Q: What does rev-vdW-DF2 give for Hf4BN (space group Cmmm)?
A: The density of states within about 0.2 eV of the Fermi level is 0.584 states/eV per atom.